r²SCAN with independent particles and HSE06's gap, at long wavelengths run on LiNbMoO₆ (space group Pc) finished: zero-frequency birefringence at the independent-particle level = 0.121, independent-particle refractive index in the long-wavelength limit = 2.27
r²SCAN with independent particles and HSE06's gap, at long wavelengths run on RbBr₂F (space group P4/mmm) finished: zero-frequency birefringence at the independent-particle level = 0.795, independent-particle refractive index in the long-wavelength limit = 1.83
r²SCAN with independent particles and HSE06's gap, at long wavelengths run on Rb2W2O7 (space group P21/c) finished: zero-frequency birefringence at the independent-particle level = 0.073, independent-particle refractive index in the long-wavelength limit = 1.99
r²SCAN with independent particles and HSE06's gap, at long wavelengths run on NaGa₅Ti₂O₁₂ (space group Pbam) finished: zero-frequency birefringence at the independent-particle level = 0.082, independent-particle refractive index in the long-wavelength limit = 1.95
r²SCAN+rVV10 with independent particles and r²SCAN+rVV10's gap, at long wavelengths run on MgSnP₂ (space group I4̄2d) finished: zero-frequency birefringence at the independent-particle level = 0.037, independent-particle refractive index in the long-wavelength limit = 2.95
r²SCAN+rVV10 with independent particles and HSE06's gap, at long wavelengths run on CuP₄S₃Br (space group P1̄) finished: zero-frequency birefringence at the independent-particle level = 0.212, independent-particle refractive index in the long-wavelength limit = 2.43
r²SCAN with independent particles and HSE06's gap, at long wavelengths run on β-SbO2 (space group C2/c) finished: zero-frequency birefringence at the independent-particle level = 0.122, independent-particle refractive index in the long-wavelength limit = 2.14 [measured: SbO2 (phase not stated): refractive index 2 (at 589 nm, 298 K)]
r²SCAN with independent particles and HSE06's gap, at long wavelengths run on K₄ZrSe₄ (space group P4̄3m) finished: zero-frequency birefringence at the independent-particle level = 0.000, independent-particle refractive index in the long-wavelength limit = 2.01
r²SCAN+rVV10 with independent particles and HSE06's gap, at long wavelengths run on Li₃TaSe₄ (space group P4̄3m) finished: zero-frequency birefringence at the independent-particle level = 0.000, independent-particle refractive index in the long-wavelength limit = 2.04
r²SCAN with independent particles and HSE06's gap, at long wavelengths run on Ca₃MgTiN₄ (space group Pnna) finished: zero-frequency birefringence at the independent-particle level = 0.074, independent-particle refractive index in the long-wavelength limit = 2.29
r²SCAN+rVV10 with independent particles and HSE06's gap, at long wavelengths run on SrTiCl₆ (space group P4₂/m) finished: zero-frequency birefringence at the independent-particle level = 0.031, independent-particle refractive index in the long-wavelength limit = 1.93
r²SCAN+rVV10 with independent particles and r²SCAN+rVV10's gap, at long wavelengths run on HfGeTe4 (space group Cmc21) finished: zero-frequency birefringence at the independent-particle level = 0.657, independent-particle refractive index in the long-wavelength limit = 3.83
r²SCAN+rVV10 with independent particles and HSE06's gap, at long wavelengths run on ordered Ta₀.₅Nb₀.₅Cl₄ (space group C2) finished: zero-frequency birefringence at the independent-particle level = 0.343, independent-particle refractive index in the long-wavelength limit = 2.19
r²SCAN+rVV10 with independent particles and HSE06's gap, at long wavelengths run on K2Au2SnS4 (space group P-1) finished: zero-frequency birefringence at the independent-particle level = 0.145, independent-particle refractive index in the long-wavelength limit = 2.25
r²SCAN+rVV10 with independent particles and r²SCAN+rVV10's gap, at long wavelengths run on Cd₂SeBr₂ (space group R3̄m) finished: zero-frequency birefringence at the independent-particle level = 0.122, independent-particle refractive index in the long-wavelength limit = 2.46
r²SCAN with independent particles and HSE06's gap, at long wavelengths run on KSr₂Ca₂Ta₃S₁₂ (space group I4̄2d) finished: zero-frequency birefringence at the independent-particle level = 0.038, independent-particle refractive index in the long-wavelength limit = 2.16